Calculated properties

We ran DFT (r2SCAN) on L12 TiPd3 in Pm-3m (-1% biaxial strain in the (001) plane) and found that its calculated density is 10.43 g cm⁻³, its average nearest-neighbor distance is 2.725 Å, its shortest bond length from Ti to its first coordination sphere is 2.725 Å, its d_max from Ti to its first coordination shell is 2.754 Å and its strain perpendicular to the (001) plane is 1.087 %.
When orthorhombic V₃Ag in Cmmm is calculated with DFT-PBEsol (remark: without LO-TO splitting), the highest optical phonon frequency at Γ is 267 cm⁻¹.